LiNaS in Imm2 by HSE06@PBE -> calculated electronic band gap 4.2 eV